First-principles data

ligand-exchange pathway from HfF4 + Si2H6 to HfHF3 + SiH3SiH2F in the gas phase by transition-state theory with Eckart tunneling on CCSD(T)//ωB97X-D3(BJ) (remark: not checked against measurements; its basis overbinds saddles with such heavy atoms, so the barrier is probably too low) -> log₁₀[k_∞(100 °C)/(cm³ molec⁻¹ s⁻¹)] -27.0, log₁₀[k_∞(200 °C)/(cm³ molec⁻¹ s⁻¹)] -24.3, log₁₀[k_∞(300 °C)/(cm³ molec⁻¹ s⁻¹)] -22.5, log₁₀[k_∞(400 °C)/(cm³ molec⁻¹ s⁻¹)] -21.2
the gas-phase protolysis WCl6 + CH3CH(CH3)OH → W(CH3CH(CH3)O)Cl5 + HCl by transition-state theory with Eckart tunneling on PBE0-D3(BJ)//ωB97X-D3(BJ) (ωB97X-V for some structures) (remark: the same calculation in ωB97M-V missed its lab check on rates) -> log₁₀[k_∞(100 °C)/(cm³ molec⁻¹ s⁻¹)] -23.7, log₁₀[k_∞(200 °C)/(cm³ molec⁻¹ s⁻¹)] -21.9, log₁₀[k_∞(300 °C)/(cm³ molec⁻¹ s⁻¹)] -20.6, log₁₀[k_∞(400 °C)/(cm³ molec⁻¹ s⁻¹)] -19.7
gas-phase abstraction Ru(PhEt)(chd) + H → Ru(cyclo[C(CH2CH2)CHCHCHCHCH])(chd) + H2, PhEt: ethylbenzene, chd: 1,3-cyclohexadiene by transition-state theory with Eckart tunneling on r2SCAN-D4//ωB97X-D3(BJ) (remark: not checked against measurements) -> log₁₀[k_∞(100 °C)/(cm³ molec⁻¹ s⁻¹)] -12.2, log₁₀[k_∞(200 °C)/(cm³ molec⁻¹ s⁻¹)] -11.9, log₁₀[k_∞(300 °C)/(cm³ molec⁻¹ s⁻¹)] -11.7, log₁₀[k_∞(400 °C)/(cm³ molec⁻¹ s⁻¹)] -11.5
gas-phase reaction Si(CH3)3(OCH3) + Si(OH)3(Si(OH)3) → Si(CH3)3(Si(OH)3) + Si(OH)3(OCH3), second reactant: a molecular model of an oxygen vacancy, which is an Si-Si bond; surface modeled: silica by transition-state theory with Eckart tunneling on ωB97M-V//ωB97X-D3(BJ) (remark: not checked against measurements) -> log₁₀[k_∞(100 °C)/(cm³ molec⁻¹ s⁻¹)] -35.5, log₁₀[k_∞(200 °C)/(cm³ molec⁻¹ s⁻¹)] -31.7, log₁₀[k_∞(300 °C)/(cm³ molec⁻¹ s⁻¹)] -29.3, log₁₀[k_∞(400 °C)/(cm³ molec⁻¹ s⁻¹)] -27.5
gas-phase reaction SiCl(CH3)3 + SiH(OSiH3)3 → SiH(CH3)3 + SiCl(OSiH3)3, second reactant: a molecular model of a hydride; surface modeled: silica by transition-state theory with Eckart tunneling on PW6B95-D3(BJ)//ωB97X-D3(BJ) (remark: not checked against measurements) -> log₁₀[k_∞(100 °C)/(cm³ molec⁻¹ s⁻¹)] -38.4, log₁₀[k_∞(200 °C)/(cm³ molec⁻¹ s⁻¹)] -33.7, log₁₀[k_∞(300 °C)/(cm³ molec⁻¹ s⁻¹)] -30.5, log₁₀[k_∞(400 °C)/(cm³ molec⁻¹ s⁻¹)] -28.3
gas-phase reaction RuO4 + Si(NH2)(OSiH3)3 → RuO3(OSi(OSiH3)3)(NH2), second reactant: a molecular model of an amino group on oxide; surface modeled: silicon oxynitride by transition-state theory with Eckart tunneling on PW6B95-D3(BJ)//ωB97X-D3(BJ) (ωB97X-V for some structures) (remark: not checked against measurements; one step's saddle wasn't found in DFT) -> log₁₀[k_∞(100 °C)/(cm³ molec⁻¹ s⁻¹)] -26.6, log₁₀[k_∞(200 °C)/(cm³ molec⁻¹ s⁻¹)] -24.4, log₁₀[k_∞(300 °C)/(cm³ molec⁻¹ s⁻¹)] -23.0, log₁₀[k_∞(400 °C)/(cm³ molec⁻¹ s⁻¹)] -21.9
the gas-phase abstraction Al(C2H5)3 + OH → Al(C2H4)(C2H5)2 + H2O by transition-state theory with Eckart tunneling on PBE0-D3(BJ)//ωB97X-D3(BJ) (remark: in ωB97M-V at 300 °C it's limited by collisions, so only an upper bound; overstated, as the saddle lies below the reactants; the pair may be trapped as a complex) -> log₁₀[k_∞(100 °C)/(cm³ molec⁻¹ s⁻¹)] -9.2, log₁₀[k_∞(200 °C)/(cm³ molec⁻¹ s⁻¹)] -9.2, log₁₀[k_∞(300 °C)/(cm³ molec⁻¹ s⁻¹)] -9.1, log₁₀[k_∞(400 °C)/(cm³ molec⁻¹ s⁻¹)] -9.1
gas-phase reaction MoO2Br2 + Si(CH3)(OSiH3)3 → MoO2(CH3)Br + SiBr(OSiH3)3, second reactant: a molecular model of a methyl; surface modeled: a low-k organosilicate by transition-state theory with Eckart tunneling on PW6B95-D3(BJ)//ωB97X-D3(BJ) (ωB97X-V for some structures) (remark: not checked against measurements; another of the model's groups binds in the highest saddle, which may lie too low) -> log₁₀[k_∞(100 °C)/(cm³ molec⁻¹ s⁻¹)] -40.1, log₁₀[k_∞(200 °C)/(cm³ molec⁻¹ s⁻¹)] -35.2, log₁₀[k_∞(300 °C)/(cm³ molec⁻¹ s⁻¹)] -31.9, log₁₀[k_∞(400 °C)/(cm³ molec⁻¹ s⁻¹)] -29.6